Computed values

[DD-PBE0 on HSE06 geometries] 2H-AlN, tungsten replacing aluminum, charge -1, spin 2, about Cs symmetry, nucleus: Al with 4 N at 1.85 to 1.91 Å, 2.92 Å from the atom with the most spin, mean of 2 alike (remark: sensitive to the k-mesh): ²⁷Al quadrupolar coupling constant = -3.96 MHz, integrated spin magnetization in the atom's Voronoi volume = 0.103 electrons
[r2SCAN on HSE06 geometries] alpha-Al2O3, nitrogen-zinc pair (N_{O}–Zn_{Al}), charge -1, spin 1/2, about C1 symmetry, nucleus: Al with 1 N at 1.86 Å and 5 O at 1.86 to 2.01 Å, 1.86 Å from the atom with the most spin: ²⁷Al quadrupolar coupling constant = -9.05 MHz, integrated spin magnetization in the atom's Voronoi volume = -0.002 electrons